Q: What does r²SCAN on HSE06 geometries give for a substitutional zinc impurity at the aluminum site in 2H-aluminum nitride (charge 0, spin 1/2, about C3v symmetry, nucleus: Zn with 4 N at 1.97 to 2.23 Å, part of the defect, 2.23 Å from the atom with the most spin) (remark: the isotropic part lacks core polarization)?
A: The a_iso(⁶⁷Zn) is -40.8 MHz and the axial hyperfine parameter b(⁶⁷Zn) (where A∥ = a + 2b) is 9.04 MHz.

Task: estimate the PBEsol on HSE06 geometries result for Zn on In's site next to Zr on In's site in bixbyite In2O3 (Ia-3) (charge +1, spin 1/2, on the In site with 6 O at a mean 2.19 Å and the In site with 6 O at a mean 2.19 Å, about C1 symmetry, nucleus: Zn with 5 O at 2.05 to 2.18 Å, part of the defect, 2.67 Å from the atom with the most spin) (remark: the isotropic part lacks core polarization).
Answer: a_iso(⁶⁷Zn) -9.92 MHz and axial hyperfine parameter b(⁶⁷Zn) (where A∥ = a + 2b) 2.09 MHz

Q: What does PBEsol on HSE06 geometries give for a nitrogen interstitial in wurtzite zinc(II) oxide (charge 0, spin 1/2, about Cs symmetry, nucleus: Zn with 1 N at 1.94 Å and 3 O at 1.97 to 1.99 Å, 1.94 Å from the atom with the most spin) (remark: the isotropic part lacks core polarization)?
A: The a_iso(⁶⁷Zn) is -26.1 MHz and the axial hyperfine parameter b(⁶⁷Zn) (where A∥ = a + 2b) is -2.46 MHz.

Q: What does r²SCAN on HSE06 geometries give for the complex formed by a substitutional zinc impurity at the gallium site and a substitutional zinc impurity at the gallium site in β-gallia (charge -1, spin 1/2, on the Ga site with 4 O at a mean 1.84 Å and the Ga site with 4 O at a mean 1.84 Å, about Cs symmetry, nucleus: Zn with 4 O at 1.89 to 1.99 Å, part of the defect, 1.99 Å from the atom with the most spin, mean of 2 alike) (remark: the isotropic part lacks core polarization)?
A: The a_iso(⁶⁷Zn) is -14.4 MHz and the axial hyperfine parameter b(⁶⁷Zn) (where A∥ = a + 2b) is -2.50 MHz.